Computed values

substitutional Se at one S site next to a vacant S site in the same S plane of freestanding single-layer 2H-MoS₂ | rev-vdW-DF2 (remark: a lower bound, as the guest's own compounds aren't counted; not checked against measurements) | E_f(q = 0), Mo-rich, μ_Se = μ(solid Se) 0.56 eV | E_f(q = 0), S-rich, μ_Se = μ(solid Se) 3.23 eV